Calculated properties

Crystal  Space group  Case  Theory  Remark  Result  observed
silver bifluoride (AgHF2)  No. 166  (11-20) face, thickness t = 9.3 Å  PBEsol  -  ionization energy 5.83 eV  -
alpha-lead fluoride  -  -  HSE06  -  calculated smallest direct gap 5.899 eV  PbF2 (cubic, Fm-3m): band gap 5.0 eV
FeCoO4  No. 10  2D slab, 1 monolayer  r²SCAN+rVV10  -  magnetic moment 0.50 μB per atom  -
Ge3C2S2  No. 143  Sb-for-S substitution (Sb_{S}) (3-fold site), sublattice concentration 1/8  r2SCAN  -  density of states within about 0.4 eV of the Fermi level 0.104 states/eV per atom  -
Hf4TiSe10  No. 12  -  PBE+D3(BJ)  -  volume 23.5 Å³ per atom  -
NbSTe  No. 160  2D slab, 2 layers thick  rSCAN  doubtful: the k-mesh, or the interpolation on it, may be too coarse  density of states within about 0.2 eV of the Fermi level 1.048 states/eV per atom  -
In6Ga2Te7S  No. 38  -  r2SCAN  -  volume 31.3 Å³ per atom  -
NiAs-type PtSn  -  (11-20) face, thickness t = 6.2 Å  r2SCAN  -  work function 4.67 eV  -
W3MoTe8  No. 25  -  HSE06@PBE  -  calculated widest gap near the Fermi level 1.178 eV; calculated gap between filled and empty levels 1.178 eV  -
alpha-sodium metavanadate  -  (001) face, thickness t = 8.4 Å  CHGNet 0.3.0 (machine-learned potential)  -  surface energy 0.29 J/m²  -
Cu2Sb-type diiron arsenide  -  (100) face, thickness t = 5.5 Å  PBE  -  work function 4.52 eV  -
In3Ga3S2Se4  Cm  sheet, 1 layer  PBE+D3(BJ)  doubtful  electron affinity 4.24 eV  -
Ga5Al2Sb7  Imm2  In substituting for Ga (site 1 of 3), 1 in 10  r2SCAN  -  substitution energy 0.04 eV  -
Ag5PS4I2  No. 38  -  r2SCAN  -  calculated band gap 1.58 eV  -
FeCoMnNi  No. 99  -  r2SCAN  -  magnetic moment 2.37 μB per atom  FeCoMnNi (fcc, Fm-3m): saturation moment per atom 0.19 μB (as-cast, not at 0 K)
In2Ga2SSe3  No. 156  Pb-for-In substitution (Pb_{In}) (site 1 of 2), with 12.5% lead  PBE+D3(BJ)  -  lattice constant a 3.868 Å; lattice constant c 16.40 Å; mean distance from the doped site to its 4 nearest neighbours 2.828 Å; change in volume per atom 1.709 %  -
cadmium telluride (CdTe)  -  Ag-for-Cd substitution (Ag_{Cd}), sublattice concentration 1/16  PBE  -  substitution energy 1.23 eV  -
Y2ScGaAlN5  No. 8  -  PET-MAD-S 1.6 (machine-learned potential)  -  volume 11.9 Å³ per atom  -
MgCd4Se5  R3m  -  PBE  -  electron effective mass 0.08 electron masses  -
MnFe2Co2  No. 44  (010) face, thickness t = 6.9 Å  PBEsol  doubtful  surface energy 3.24 J/m²  -
L12 ThRh3  -  -  r²SCAN+D3(BJ)  -  density of states within about 0.4 eV of the Fermi level 0.873 states/eV per atom  -
WMoS4  No. 187  vanadium-for-Mo substitution, with 25% vanadium  PBE+D3(BJ)  -  lattice constant a 3.157 Å; lattice constant c 11.94 Å; mean distance from the doped site to its 6 nearest neighbours 2.344 Å; change in volume per atom -1.144 %  -
W3MoSe4Te2S2  No. 6  -  PET-OMat-S+D3(BJ) (machine-learned potential)  -  bulk modulus 58 GPa  -
CdZn3S4  No. 156  -  PBE  -  lattice constant a 3.922 Å; lattice constant c 12.94 Å; density 4.208 g/cm³; mean distance to the nearest neighbour 2.376 Å; shortest distance between two atoms 2.345 Å  -